Computed values

Formula	Case	Theory	Remark	Adsorbate–substrate bond distance d(I–Ge) [Å]	Vertical distance above the highest heavy atom of the adsorbate-free surface [Å]
bare Ge(100), with buckled dimers (p(2×2))	I atom (bonded to Ge of the surface) of reacted SiH2I2 (split into H2ISi (on Ge) and I (on Ge)), coverage 0.78 per nm²	r²SCAN+rVV10	other products may be lower	2.58	1.9